DFT results

nickel zinc phosphide (Ni₅ZnP) in P4/mmm | PBEsol+DMFT | largest lasting moment of a d shell in the paramagnet: 0.174 μB | largest instantaneous moment of a d shell: 0.976 μB
niobium telluride (Nb₃Te₄) in P6₃/m, substitutional sodium impurity at the niobium site (Na_Nb), on 1 of 18 sublattice sites | DFT (LDA) | density of states within about 0.4 eV of the Fermi level: 0.469 states/eV per atom
NbV2Ga2 in C2/m, neutral Nb vacancy, 30-atom cell, from the pure elements | DFT-r2SCAN | formation energy: 2.33 eV
K₅AuO₂Te in P4/mmm | PBEsol+D3(BJ) | hole mass (harmonic mean over directions): 1.696 m_e
ordered Mg₀.₂Zn₀.₈Zr(1 0 1) surface in P4/mmm, 9.7 Å thick layer | DFT-PBEsol | theoretical band gap: 0.00 eV
MgZrTa2O8 in P2, neutral Ta vacancy (site 1 of 2), 24-atom cell, from the pure elements | DFT-r2SCAN | formation energy: 18.52 eV
SrSc₄Zn₅ intermetallic, (110)-oriented slab, about 7 Å thick, orientation given in the ordered crystal's axes, with calcium in place of the outermost strontium | DFT-HSE06 | theoretical band gap: 0.00 eV
Rb₂TeO₂F₄(1 1 0) surface in C2/m, 10.4 Å thick layer | DFT-HSE06 | ionization energy: 6.95 eV
ordered W₀.₅Mo₀.₅Ge₂(1 1 0) surface in P4/mmm, 4.7 Å thick layer | DFT-r2SCAN | surface energy: 1.66 J/m2
iron boride (FeB) in Cmcm, (1 0 0) facet, 5.7 Å thick layer | DFT-HSE06 (remark: doubtful) | work function: 4.32 eV; vs experiment: FeB (Pnma): work function 3.6 eV
RhPoAt in C2/m, atomically thin sheet, 3-layer-thick film | r²SCAN+D3(BJ) | mean distance to the nearest neighbour: 2.739 Å | height between the outermost atoms: 15.79 Å | mean spacing of the layers: 6.266 Å
MoInO4 in C2/c | DFT-r2SCAN | formation energy: -1.95 eV/atom